We ran PET-MAD-S 1.6 (machine-learned potential) on trigonal ordered W₀.₂₅Mo₀.₇₅N (P-3m1) (+2% strain along [1-100], no Poisson relaxation) and found that its energy relative to the unstrained cell is 5.383 meV/atom and its uniaxial stress, positive in tension is 8.624 GPa.
When trigonal Te (P3121) (+2.4% uniaxial strain along [1-100]) is calculated with MACE-MPA-0+D3(BJ) (machine-learned potential) (remark: doubtful: it relaxed to a cell whose proportions differ from the given one's by over 8%), the energy relative to the unstrained cell is 1.079 meV/atom and the uniaxial stress, positive in tension is 0.462 GPa.
We ran PET-OMat-S (machine-learned potential) on monoclinic ScGaO₃ (C2/m) (+2.4% (010) biaxial strain, out-of-plane dimension fixed) and found that its energy relative to the unstrained cell is 13.72 meV/atom and its mean in-plane stress, positive in tension is 7.208 GPa.
We ran DFT (r2SCAN) on a two-dimensional crystal of Bi₂S₃ (in-plane strain: -1%, biaxial) and found that its energy relative to the unstrained cell is 1.019 meV/atom and its mean in-plane stress, positive in tension is -0.459 N/m.
When SiMo4Ge7 (Pm) (+1% biaxial strain in the (001) plane, other dimensions held) is calculated with PET-OMAD-S (machine-learned potential), the energy relative to the unstrained cell is 3.690 meV/atom and the mean in-plane stress, positive in tension is 3.788 GPa.
When SmLa (R-3m) (+1.5% uniaxial strain along [1-100]) is calculated with PET-OMat-S (machine-learned potential), the energy relative to the unstrained cell is 0.907 meV/atom and the uniaxial stress, positive in tension is 0.548 GPa.
We ran DFT (PBEsol) on trigonal ZrSiC₂ (P3m1) (biaxial ε∥ = +1%, (0001) plane) and found that its energy relative to the unstrained cell is 2.360 meV/atom and its mean in-plane stress, positive in tension is 3.010 GPa.
When monoclinic Pb₃Hg₂Te₅ (C2/m) (biaxial ε∥ = -1.2%, (100) plane) is calculated with MACE-MPA-0 (machine-learned potential), the energy relative to the unstrained cell is 1.665 meV/atom and the mean in-plane stress, positive in tension is -0.683 GPa.
When hexagonal ZrTaN₂ (P-6m2) (-0.75% [11-20] uniaxial strain) is calculated with PET-MAD-S 1.6 (machine-learned potential), the energy relative to the unstrained cell is 0.899 meV/atom and the uniaxial stress, positive in tension is -3.409 GPa.
We ran PBE+D3(BJ) on trigonal ordered Ge₀.₅Sn₀.₅S₁.₅Se₀.₅ (P3m1) (biaxial ε∥ = -4.5%, (0001) plane) and found that its energy relative to the unstrained cell is 46.68 meV/atom and its mean in-plane stress, positive in tension is -8.169 GPa.
We ran MACE-MPA-0 (machine-learned potential) on tetragonal ordered Mg₀.₂Zn₀.₈O (I-4) (biaxial ε∥ = +2%, (001) plane) and found that its energy relative to the unstrained cell is 3.003 meV/atom and its mean in-plane stress, positive in tension is 1.865 GPa.
We ran rigid-ion Morse (force field) on trigonal ordered Mg₀.₅Zn₀.₅O (P3m1) (biaxial ε∥ = +1.5%, (0001) plane) and found that its energy relative to the unstrained cell is 2.177 meV/atom and its mean in-plane stress, positive in tension is 1.794 GPa.
We ran CHGNet 0.3.0 (machine-learned potential) on orthorhombic In₄NAs₃ (Pmm2) (+2% (010) biaxial strain, out-of-plane dimension fixed) and found that its energy relative to the unstrained cell is 5.269 meV/atom and its mean in-plane stress, positive in tension is 1.613 GPa.
When monoclinic Zr₂TiPtSi₄ (Pm) (biaxial ε∥ = -1%, (100) plane) is calculated with CHGNet 0.3.0 (machine-learned potential), the energy relative to the unstrained cell is 1.075 meV/atom and the mean in-plane stress, positive in tension is -0.990 GPa.
We ran GFN1-xTB (tight binding) on zinc blende Si₀.₅Ge₀.₅ (+1.6% (110) biaxial strain, out-of-plane dimension fixed) and found that its energy relative to the unstrained cell is 6.337 meV/atom and its mean in-plane stress, positive in tension is 2.619 GPa.
We ran DFT (PBEsol) on orthorhombic CoPtPdZn (Pmm2) (+2% (100) biaxial strain, out-of-plane dimension fixed) (remark: doubtful: it includes the strain energy of another functional's geometry) and found that its energy relative to the unstrained cell is 41.54 meV/atom.